Simulation summary

Compound & Space group & System & measured & Functional & Remark & EA [eV] \\
\hline
rock-salt LiCl(001) surface & - & d$_{slab}$ = 10.3 Å & - & PBE & - & 1.26 \\
ordered Ge$_{0.875}$Si$_{0.125}$(001) surface & C2/m & film thickness: 8.0 Å, termination: H & - & PBEsol & - & 3.42 \\
Mg$_{2}$Si & - & thin (111)-oriented layer, ~15 Å thick & - & HSE06@PBE & - & 2.62 \\
zinc-blende InP & F-43m & (110) surface, 10.5 Å film & electron affinity = 4.38 eV (single crystal, (110) face, photoelectric threshold minus gap) & SCAN & - & 4.11 \\
beta-Ga$_{2}$O$_{3}$(001) surface & - & d$_{slab}$ = 22.3 Å & Ga2O3 (C2/m): electron affinity = 4 eV (approximate) & LDA & - & 5.80 \\
AgAlTe$_{2}$(11$\bar{2}$0) surface & P3m1 & d$_{slab}$ = 8.8 Å & - & PBEsol & - & 4.11 \\
AlN & F-43m & (110) surface, 15.5 Å film & AlN (wurtzite, P63mc): electron affinity = 1.9 eV (298 K) & RPBE & - & 2.63 \\
Bi3SbSeTe5 & Pm & sheet, 2 layers & - & r2SCAN+D4 & doubtful & 4.30 \\